AgICl [#12] was studied in r²SCAN+rVV10, where its calculated bandgap equals 0.0 eV.
SrTiNiP2 [I-4m2] was studied in r²SCAN, where its PDOS(E_F) of strontium 4d orbitals per eV per atom of Sr equals 0.031, its PDOS(E_F) of titanium 3d orbitals per eV per atom of Ti equals 0.19, its PDOS(E_F) of nickel 3d orbitals per eV per atom of Ni equals 0.19 and its PDOS(E_F) of phosphorus 3p orbitals per eV per atom of P equals 0.026.